## Ba2CoSb2 (Ibam)
r2SCAN+rVV10 results
largest atomic magnetic moment: 2.09 Bohr magnetons
spontaneous magnetization: 0.00 T
magnitude of the spin polarisation P at the Fermi energy: 0.0 %
min(E<sub>non</sub>-FM) − E<sub>FM</sub>: -18 meV per magnetic atom

## TlPb<sub>3</sub>O<sub>4</sub> (P4mm)
r²SCAN results
heat of formation: -1.04 eV/atom

## HgCd<sub>2</sub>F<sub>6</sub> (P-3m1)
HSE06 results
heat of formation: -2.04 eV/atom

## BaMnAgAs<sub>2</sub> (I-4m2)
r²SCAN results
heat of formation: -0.73 eV/atom